Simulation summary

Zr/Ta(100) (single adatom) | r2SCAN+rVV10 (remark: this method missed its lab check on metal adatoms; functionals disagree on its spin) | adsorption energy from the free atom (negative if bound): -5.550 eV
Mo(CH2CHCH2)Cp(CO)2 adsorbed on Mo(110) precovered with 9.1 NH per nm², simulation cell of 1.75 nm² in the surface plane | rev-vdW-DF2 (remark: the layer has a lower arrangement that the search missed) | longest C-O bond length within the adsorbate: 1.36 Å
amorphous In-Ga mixed oxide with a molar In-to-Ga ratio of 2:1, O atom (bonded to 1 In and 2 Ga; 3.23 Å from the defect) at interstitial H (charge -1; as a hydroxyl; nearest metals In at 2.6 Å, In at 2.6 Å, In at 2.6 Å, Ga at 2.8 Å and In at 2.9 Å) | LAK on r2SCAN geometries (remark: such values missed their lab check; a learned potential made the glass; it may ionize in a larger cell; metals trap two of the electrons, and in HSE06 such forms are almost never as stable as charge +1) | quadrupole coupling C_Q of ¹⁷O: 4.58 MHz
a Ga dangling bond (backed by three N) near the interface of Al2SiO5 on GaN(0001), 0.9 Å into the GaN from interface 1, the Ga face, (0001), of GaN against Al2SiO5, total charge 0, reaction: Ga-H → bare Ga + H on a nearby anion | HISS (remark: one path at one site in one model; the products have a lower arrangement; not checked against measurements) | reverse barrier: 0.21 eV | reaction energy (final less initial state): 2.11 eV
amorphous multicomponent oxide with In, Ga and Zn cations in a mole ratio of 5:1:6, O atom (bonded to 2 In and 1 Ga; to 3 In without the defect; 3.32 Å from the defect) at interstitial H (charge +1; as a hydroxyl; nearest metals Zn at 2.4 Å, Zn at 2.4 Å, In at 2.6 Å, Ga at 2.7 Å and In at 2.9 Å) | HSE06 on r2SCAN geometries (remark: such values missed their lab check; a learned potential made the glass) | quadrupole coupling C_Q of ¹⁷O: 5.00 MHz
an Al vacancy near the interface of SiO2 on the polar faces of Al0.25Ga0.75N, 1.4 Å into the Al0.25Ga0.75N from interface 2, the N face, (000-1), of Al0.25Ga0.75N against SiO2, at a site bonded to 4 N | HSE06 hybrid DFT (remark: one site in one model; the defect moves or rebonds away from this site; includes a wider rearrangement of the stack; not converged with the cell's size; this method missed its lab check) | transition level above valence band of Al0.25Ga0.75N (+3/+2): 1.15 eV | transition level below conduction band of Al0.25Ga0.75N (+3/+2): 2.57 eV | transition level above valence band of amorphous SiO2 (+3/+2): 2.04 eV | transition level below conduction band of amorphous SiO2 (+3/+2): 5.43 eV | transition level above valence band of Al0.25Ga0.75N (+2/+1): 1.25 eV | transition level below conduction band of Al0.25Ga0.75N (+2/+1): 2.47 eV
amorphous In-Ga-Zn oxide (In:Ga:Zn = 1:3:2), Ga atom (bonded to 4 O; 3.77 Å from the defect) at an O vacancy (charge 0; the missing O was bonded to 1 Ga and 3 Zn; nearest metals Zn at 1.2 Å, Ga at 1.4 Å, Zn at 3.0 Å, Zn at 3.2 Å and Ga at 3.2 Å) | HSE06 on r2SCAN geometries (remark: such values missed their lab check; a learned potential made the glass; includes a lasting rearrangement of the glass) | quadrupole coupling C_Q of ⁷¹Ga: -17.9 MHz
tetragonal strontium titanate [I4/mcm, #140], technetium atom occupying a titanium lattice site (Tc_{Ti}), net spin moment: 0 μB for charge +3, 1 μB for charge +2 | DD-r2SCAN (remark: depends on the cell's size; may include a distortion of the host itself; such values missed their lab check) | vertical emission energy if radiative (electron capture at charge +3): 1.57 eV | vertical photoionization energy (electron release from charge +2): 3.34 eV | vertical emission energy if radiative (hole capture at charge +2): 0.41 eV | vertical photoionization energy (hole release from charge +3): 2.18 eV
amorphous In-Ga-Zn oxide (In:Ga:Zn = 2:3:1), O atom (bonded to 1 In and 2 Ga; 3.10 Å from the defect) at an O vacancy holding two H (charge +2; as one H on metal and a hydroxyl; the missing O was bonded to 1 In, 2 Ga and 1 Zn; nearest metals Ga at 1.8 Å, Ga at 2.3 Å, In at 2.4 Å, Zn at 2.8 Å and Ga at 3.4 Å) | r2SCAN meta-GGA (remark: such values missed their lab check; a learned potential made the glass) | quadrupole coupling C_Q of ¹⁷O: 5.09 MHz | field-gradient asymmetry η: 0.56
N dangling bond (backed by two Si) near the interface of Si3N4 on the polar faces of Al0.25Ga0.75N, amorphous Si3N4 on Al0.25Ga0.75N(000-1) (N face), interface no. 2, 2.6 Å from the interface into the Si3N4 | HISS (remark: one site in one model; the same calculation in HSE06 missed its lab check) | transition level above valence band of Al0.25Ga0.75N (+1/0): 2.49 eV | transition level above valence band of Al0.25Ga0.75N (0/-1): 2.62 eV
CF2 adsorbed on α-cristobalite SiO2(101) with 4.9 NH2 per nm², coverage 0.61 per nm², intact | ωB97M-V//r2SCAN+rVV10 (remark: not checked against measurements; the surface is metastable, as it has a lower form; at best metastable, as a reacted form is lower in r2SCAN+rVV10) | adsorption energy (negative if bound): -0.36 eV
underdense amorphous InGaZnO4 of density 5.24 g/cm³, O atom (bonded to 2 In and 1 Zn; 2.62 Å from the defect) at interstitial H (charge -1; as a hydroxyl; nearest metals Zn at 2.5 Å, Zn at 2.6 Å, In at 2.8 Å, Ga at 2.9 Å and Zn at 3.1 Å) | r2SCAN meta-GGA (remark: such values missed their lab check; a learned potential made the glass; the structure isn't a minimum in HSE06; metals trap two of the electrons, and in HSE06 such forms are almost never as stable as charge +1) | quadrupole coupling C_Q of ¹⁷O: 4.72 MHz | field-gradient asymmetry η: 0.56
aqueous reaction between HF and the [Si(O)(OSiH3)3]⁻ anion yielding SiH3(OH) and [Si(O)F(OSiH3)2]⁻, undissociated solutes at 1 mol L⁻¹ in pure water, no explicit solvent molecules | LC-ωPBE-D3(BJ)/SMD//B3LYP-D4 (remark: checked against only a few measurements; the continuum hydrates HF too weakly; continuum solvation is poor at so high a charge) | Gibbs energy of reaction at 25 °C: -33.4 kJ/mol
GaN(10-10) (one NH2 per top Ga, one H per top N) after HCl adsorption of 8.1 nm⁻², reaction HCl(g) → HCl(surface, split or whole), lateral cell area of 0.99 nm² | rev-vdW-DF2//r2SCAN+rVV10 (remark: not checked against measurements) | mean reaction energy (from zero up to this coverage): -1.39 eV | mean reaction energy (from 6.1 per nm² up to this coverage): -1.35 eV
NH3(ads) → NH2(ads) + H(ads) on NbSi2(10-12) (Si termination, N precoverage 5.9 nm⁻²), simulation cell of 1.53 nm² in the surface plane | harmonic transition-state theory on optB88-vdW//rev-vdW-DF2 (remark: the same calculation in rev-vdW-DF2 missed its lab check on clean surfaces' barriers; the surface itself rearranges; the layer rearranges into a lower form than its reference; an adsorbed state may be short-lived; the layer has a lower arrangement that the search missed; counts from the reactant's rearranged layer; the top may be too high, as its layer is in a higher form than the reactant's) | log10 of the forward rate constant in s⁻¹ (200 °C): 1.6 | log10 of the forward rate constant in s⁻¹ (300 °C): 3.4 | log10 of the forward rate constant in s⁻¹ (400 °C): 4.7
clean monoclinic HfO2(001), ordered monolayer of the sulfonic acid C6H6O3S (R-SO3H → RSO3* + H*, R = phenyl, H* on a surface anion), molecules packed at 3.79 per nm², 2 to a cell | r2SCAN+rVV10 on rev-vdW-DF2 geometries (remark: not checked against measurements; the surface may rebuild to a lower form) | reaction energy per molecule (from the uncoated surface and the gas, negative if favourable): -3.29 eV
amorphous In-Ga mixed oxide with a molar In-to-Ga ratio of 1:2, O atom (bonded to 2 In and 1 Ga; 3.87 Å from the defect) at an O vacancy (charge 0; the missing O was bonded to 3 Ga; nearest metals Ga at 1.6 Å, Ga at 2.0 Å, Ga at 2.1 Å, In at 3.3 Å and Ga at 3.4 Å) | r2SCAN meta-GGA (remark: not checked against measurements; a learned potential made the glass; includes a lasting rearrangement of the glass; with the core hole its sign may differ) | initial-state O 1s binding-energy shift (relative to its element's mean in the defect-free film): 0.05 eV | initial-state O 1s binding-energy shift (relative to the same atom without the defect): 0.19 eV
alpha-Al2O3 [R-3c], C on Al's site next to Zr on Al's site, charge +1, spin 1/2, about C3 symmetry | DD-PBE0 on HSE06 geometries (remark: this charge is never the stable one) | net spin on all the Al atoms: 0.04 electrons | net spin on all the C atoms: 0.69 electrons | net spin on all the O atoms: 0.27 electrons | net spin on all the Zr atoms: 0.01 electrons
HfZrO4 [Pc], C on O's site next to C on O's site, polar orthorhombic phase, Hf and Zr in alternate (001) planes, charge +1, spin 1/2, on the O site with 2 Hf and 2 Zr at a mean 2.19 Å and the O site with 2 Hf and 2 Zr at a mean 2.19 Å, about C1 symmetry, nucleus: Zr with 6 O at 1.97 to 2.43 Å and 2 C at 2.28 to 2.32 Å, 2.28 Å from the atom with the most spin | r2SCAN on HSE06 geometries (remark: hardly checked against measurements for such a metal; this charge is never the stable one; much of the isotropic part may be the PAW potential's error; the isotropic part is numerically unsure by about 3 MHz; the orbital term is left out, and may be large; the isotropic part lacks core polarization; in a test radical the isotropic part was over 25% off the all-electron value) | isotropic ⁹¹Zr hyperfine coupling a: 22.3 MHz
3C-silicon carbide, hydrogen interstitial next to a boron atom occupying a silicon lattice site (H_{i}–B_{Si}), 3C polytype, charge 0, C3v symmetry | RPBE at r2SCAN's lattice | bond length H-C (at the defect): 1.094 Å | bond length B-H (at the defect): 1.548 Å
non-crystalline Ir50Ta50, melt-quenched, frozen ions | PBEsol + Kubo-Greenwood (remark: the same calculation in r2SCAN missed its lab check on glasses; a learned potential made the glass) | residual resistivity: 171 μΩ cm
the gas-phase dissociation Cr(CO)5(PH3)⁻ (in loosely held pieces) → Cr(CO)4(PH3)⁻ + CO | ωB97M-V//ωB97X-D3(BJ) (remark: not checked against measurements) | dissociation energy at 0 K: 0.79 eV
amorphous Ga-Zn mixed oxide with a molar Ga-to-Zn ratio of 5:1, O atom (of a hydroxyl; neighbours Ga at 1.84 Å (which has 4 O), Ga at 1.95 Å (5 O); H at 0.977 Å; 0.98 Å from the defect) at interstitial H (charge +1; as a hydroxyl; nearest metals Ga at 2.4 Å, Ga at 2.4 Å, Ga at 2.8 Å, Zn at 2.9 Å and Ga at 3.0 Å), 1 eV line broadening, absolute energy scale set by the measured peak of ZnO | r2SCAN with a full core hole (remark: not checked against measurements; a learned potential made the glass) | peak cross-section of the O K-edge absorption (1st of 2 peaks): 1.41 Mb | peak cross-section of the O K-edge absorption (2nd of 2 peaks): 0.70 Mb
layered hexagonal GaN doped with 4.17 cat% Fe, held flat, stress-free, Ga46Fe2N48 SQS supercell, one configuration | DFT-LDA (remark: not checked against measurements) | energy relative to the wurtzite phase: 463.8 meV per formula unit
wurtzite AlN alloyed with Y at 33.3% of the cation sites, (0001) film, +2% biaxial strain, Al32Y16N48 SQS cell, homogeneous polarization switching via the h-BN-like structure | DFT (PBEsol) (remark: the same calculation in r2SCAN+rVV10 missed its lab check; real films switch at far lower fields) | intrinsic coercive field from the path's steepest slope (forward): 19.7 MV/cm | intrinsic coercive field from the path's steepest slope (backward): 19.9 MV/cm
protonolysis reaction AlH(CH3)2 + (CH3)2NNH2 → Al(CH3N(CH3)NH)(CH3)2 + H2 in the gas phase | transition-state theory with Eckart tunneling on PBE0-D3(BJ)//ωB97X-D3(BJ) (remark: the same calculation in ωB97M-V missed its lab check on rates) | log10 of the rate constant in cm³ molecule⁻¹ s⁻¹ (100 °C, high-pressure limit): -13.9 | log10 of the rate constant in cm³ molecule⁻¹ s⁻¹ (200 °C, high-pressure limit): -14.1 | log10 of the rate constant in cm³ molecule⁻¹ s⁻¹ (300 °C, high-pressure limit): -14.3 | log10 of the rate constant in cm³ molecule⁻¹ s⁻¹ (400 °C, high-pressure limit): -14.3
diffusion of subsurface H toward the Pd(111) surface, H loading 10.1 atoms/nm² (6 per cell), one atom—the most weakly bound—moving from its preferred site 2.15–4.3 Å deep to its preferred site ≤ 2.15 Å deep, rest of the layer on the surface, without tunneling | RPBE + harmonic transition-state theory on rescaled rev-vdW-DF2 geometries and vibrations (remark: not checked against measurements) | log10 of the rate constant in s⁻¹ (200 °C): 10.0 | log10 of the rate constant in s⁻¹ (300 °C): 10.3 | log10 of the rate constant in s⁻¹ (400 °C): 10.6
RhAl (rhodium aluminide) [Pm-3m, #221], under uniaxial tension along [100], all other stress components relaxed | r2SCAN meta-GGA (remark: past the first instability in r2SCAN) | strain energy (at 42.5% tensile strain): 684.5 meV/atom | strain energy (at 45% tensile strain): 753.3 meV/atom | strain energy (at 47.5% tensile strain): 823.9 meV/atom | strain energy (at 50% tensile strain): 895.8 meV/atom | strain energy (at 52.5% tensile strain): 968.5 meV/atom | strain energy (at 55% tensile strain): 1041.4 meV/atom
aqueous [TiOCl2(OH)2(H2O)]²⁻/[TiCl2(OH)3(H2O)]²⁻ redox pair with addition of one H⁺ | PBE0-D3(BJ)/SMD//B3LYP-D4 with 12 explicit outer waters (remark: the method's mean absolute error on like measurements is 0.19 V; a species often fell apart among outer waters) | standard reduction potential vs SHE: -0.33 V
near-interfacial oxygen vacancy in the Si4O5N2/Si(001) system, 0.8 Å into the amorphous Si4O5N2 from interface 1, total charge 0, reaction: among the atoms of Si-Si + HF, a step that breaks F-H and forms Si-F and Si-H | RPBE (remark: one path at one site in one model; an end point may not be fully relaxed; may include a change elsewhere in the stack; the path dips below its end; the products have a lower arrangement; not checked against measurements) | reaction energy (final less initial state): -2.78 eV
ferroelectric LiNbO3 [R3c], Cu on Nb's site | r2SCAN meta-GGA (remark: the spin is unsure) | unpaired electrons (charge +3): 1 | unpaired electrons (charge +2): 4 | unpaired electrons (charge -2): 2 | unpaired electrons (charge -3): 1 | unpaired electrons (charge -4): 0.0 | local moment on the Cu atom (charge +3, in its PAW sphere): 0.46 μB
A-lanthanum oxide, oxygen vacancy defect next to an yttrium atom occupying a lanthanum lattice site (v_{O}–Y_{La}), charge +1, spin 1/2, on the O site with 6 La at a mean 2.73 Å, about Cs symmetry, nucleus: La with 6 O at 2.31 to 2.76 Å, 3.89 Å from the atom with the most spin, mean of 2 alike | DD-PBE0 on HSE06 geometries | net spin on the atom (in its Voronoi cell): 0.118 electrons